Task: estimate the PET-OMAD-S (machine-learned potential) result for Li2SrPH (space group Cmcm, no. 63).
Answer: bulk modulus 41 GPa